Calculated properties

Q: What does PET-MAD, on structures that it relaxed and DFT didn't give for the Nb2Zr2C3 (001) surface (C2/m, no. 12) (remark: on (001), next to Nb)?
A: The barrier to splitting adsorbed H2O by a learned potential, which relaxed the structures is 0.27 eV and the transition-state energy for splitting H2O by a learned potential, which relaxed the structures is -0.78 eV.